Simulation summary

A sheet of Ge2Sb4SeTe7 in Cm (1 layer) was studied in optB88-vdW (remark: doubtful), where its electron affinity equals 4.40 eV. The (11-20) surface of Cd2Hg2S3Se in P3m1 (10.7 Å film) was studied in DFT (PBE), where its electron affinity equals 4.37 eV. Within rev-vdW-DF2, a free-standing 2D crystal of SnSSe in Cm (thickness 1 layer) (remark: doubtful) is found to have an electron affinity of 5.44 eV. Within r2SCAN+D3(BJ), a free-standing 2D crystal of AlB<sub>3</sub>N<sub>2</sub>P<sub>2</sub> in Cm (thickness 1 layer) is found to have an electron affinity of 3.52 eV. CdMnSe<sub>2</sub>(11-20) in R3m (6.4 Å slab) was studied in DFT (PBEsol), where its electron affinity equals 4.43 eV. RbLaO<sub>2</sub>(11-20) in R-3m (3.8 Å slab) was studied in DFT (PBE), where its electron affinity equals 1.20 eV. Within DFT (r2SCAN), Pb<sub>3</sub>Cd<sub>2</sub>Te<sub>5</sub>(100) in C2/m (6.4 Å slab) is found to have an electron affinity of 4.53 eV. Within r2SCAN+rVV10, a free-standing 2D crystal of ordered In<sub>0.5</sub>Ga<sub>0.5</sub>S in R3m (thickness 1 layer) (remark: doubtful) is found to have an electron affinity of 4.06 eV. A sheet of ZrSSe in P-3m1 (3 layers) was studied in DFT-LDA (remark: doubtful), where its electron affinity equals 5.56 eV. Within DFT (PBEsol), BiSb(11-20) in R3m (13.3 Å slab) is found to have an electron affinity of 4.27 eV. A two-dimensional crystal of rhombohedral Bi2SSeTe in R3m (2-layer) was studied in PBE+D3(BJ) (remark: doubtful), where its electron affinity equals 4.64 eV. Within PW91, a neutral Se vacancy in a sheet of GaSe (under +2% of biaxial strain in its plane, 36-atom cell) is found to have an electron affinity of 4.71 eV. Within HSE06+D3(BJ), a free-standing 2D crystal of 6H-CdI<sub>2</sub> in P-3m1 (4L) is found to have an electron affinity of 3.75 eV. Within DFT (PBEsol), Sr<sub>2</sub>CN<sub>2</sub>Cl<sub>2</sub>(010) in C2/m (8.5 Å slab) is found to have an electron affinity of 1.61 eV. Within HSEsol, Mg<sub>3</sub>Zn<sub>2</sub>CdO<sub>6</sub>(10-10) in P31m (14.9 Å slab) is found to have an electron affinity of 3.73 eV. rock-salt MgSe(001) in Fm-3m (10.9 Å slab) was studied in SCAN, where its electron affinity equals 3.01 eV. Within DFT (PBE), a sheet of Pb2SO is found to have an electron affinity of 2.84 eV. Within HSE06@PBE, a sheet of SnGeBi4Te8 in C2/m (2 layers) is found to have an electron affinity of 4.16 eV. ZnHg<sub>2</sub>S<sub>2</sub>Se(11-20) in P3m1 (8.3 Å slab) was studied in DFT (PBE), where its electron affinity equals 4.66 eV. Within HSE06@PBE, Ba<sub>3</sub>ZnP<sub>2</sub>S(110) in P4/mmm (6.6 Å slab) is found to have an electron affinity of 2.31 eV. The (110) surface of MgTe in F-43m (6.9 Å film) was studied in PBEsol+SOC, where its electron affinity equals 3.44 eV. Co<sub>2</sub>SbAsS<sub>2</sub>(001) in P2<sub>1</sub> (17.2 Å slab) was studied in PW91, where its electron affinity equals 4.56 eV. Within DFT (PBE), GeSi<sub>2</sub>(100) in C2/m (hydrogen-terminated film, 11.8 Å thick) is found to have an electron affinity of 3.59 eV. A free-standing 2D crystal of GeCrTe<sub>3</sub> in R-3 (thickness 1 layer) was studied in hybrid DFT (HSE06), where its electron affinity equals 4.17 eV. Within DFT (PBEsol), delafossite LaCuO<sub>2</sub>(11-20) (9.5 Å slab) is found to have an electron affinity of 1.57 eV. Within DFT (PBEsol), orthorhombic LuCrO<sub>3</sub>(100) (11.0 Å slab) (remark: not the ground state) is found to have an electron affinity of 3.59 eV. zinc-blende Si<sub>0.5</sub>Ge<sub>0.5</sub>(110) (hydrogen-terminated film, 9.8 Å thick) was studied in DFT-LDA, where its electron affinity equals 3.64 eV. epsilon-Bi<sub>2</sub>O<sub>3</sub>(001) (5.6 Å slab) was studied in HSE06@PBE, where its electron affinity equals 4.69 eV. Within DFT (PBE), rock-salt CsCl(001) in Fm-3m (10.6 Å slab) is found to have an electron affinity of 1.15 eV. ordered Sc<sub>0.8</sub>Al<sub>0.2</sub>N(110) in C2/m (8.8 Å slab) was studied in SCAN, where its electron affinity equals 2.32 eV. Within DFT (PBEsol), Sr<sub>3</sub>As<sub>4</sub>(010) in Fdd2 (8.9 Å slab) is found to have an electron affinity of 2.68 eV. Within DFT (r2SCAN), the (11-20) surface of ZnCd2Se2Te in P3m1 (6.6 Å film) is found to have an electron affinity of 3.83 eV.